Calculated properties

Br1 I5 Mn1 Rb2 [I4mm] | LDA (remark: doubtful: it includes the strain energy of another functional's geometry) | E_form: -1.16 eV atom⁻¹
ordered Mg0.6Zn0.4Se [I-4m2] | r²SCAN+D3(BJ) | E_form: -1.19 eV atom⁻¹
Au1 Ca2 Zn3 [Cm] | r2SCAN | E_form: -0.48 eV atom⁻¹
Nb3Ir [Pm-3n] | r2SCAN | E_form: -0.49 eV atom⁻¹